According to HSE06 (partly with r²SCAN force constants) + T-matrix and Boltzmann transport, the tungsten interstitial in 4H-SiC (4H polytype, neutral charge state, defect concentration 1 × 10²⁰ cm⁻³, directionally averaged) (remark: the same calculation in r2SCAN missed its lab check; from a small supercell, whose images affect the defect strongly) has a phonon thermal conductivity at 300 K including only the defect's force-constant perturbation and not its mass of 237 W/(m K).